Task: estimate the rVV10 result for CdSbI [P2₁/m] (remark: doubtful: differences from other cells or methods may come from unequal k-meshes, smearings or other settings).
Answer: lowest optical phonon at the zone centre (negative if imaginary) 10.41 cm⁻¹

Q: What does MACE-MPA-0 (machine-learned potential) give for SrMg2Hf2O7 [I4/mmm]?
A: The lowest optical phonon at the zone centre (negative if imaginary) is -61.41 cm⁻¹.

Q: What does PBEsol give for La₃Au [P4/mmm]?
A: The volume is 29.5 Å³ per atom.

Task: estimate the r2SCAN result for RhNiZn₂ [P4/mmm].
Answer: density of states within about 0.2 eV of the Fermi level 0.349 states/eV per atom, mean Fermi velocity 5.172 10⁵ m/s, Drude plasma energy (mean over directions) 5.317 eV, Drude plasma energy (in the basal plane) 5.372 eV, Drude plasma energy (along c) 5.205 eV and resistivity times mean free path, ρλ (mean over directions) 13.07 10⁻¹⁶ Ω m²

Task: estimate the PBEsol result for CaScSe₂ [P4/mmm].
Answer: volume 22.1 Å³ per atom

Task: estimate the HSE06 result for Ti₃Zn₂Ge [P4/mmm].
Answer: density of states within about 0.2 eV of the Fermi level 0.501 states/eV per atom, spin polarisation near the Fermi level -1.82 % and largest spin moment on one atom 0.930 μB

Q: What does HSE06 give for ordered PbSe₀.₂Te₀.₈ [C2/m]?
A: The calculated band gap is 1.08 eV.

Q: What does rVV10 give for HfNbPtS₆ [P3m1]?
A: The lowest optical phonon at the zone centre (negative if imaginary) is 23.43 cm⁻¹.

Q: What does optB86b-vdW give for TiW2C2 [Immm]?
A: The volume is 11.7 Å³ per atom.

Task: estimate the r2SCAN result for Ti₃Al₅ [P4/mmm] (on the lattice of Ti3Pd5).
Answer: density of states within about 0.2 eV of the Fermi level 1.061 states/eV per atom

Q: What does OFR2 give for MgGa₂GeN₄ [I4̄2m]?
A: The calculated band gap is 2.10 eV.

Task: estimate the PBEsol+SOC result for La₂MgZnN [P4/mmm].
Answer: density of states within about 0.4 eV of the Fermi level 0.695 states/eV per atom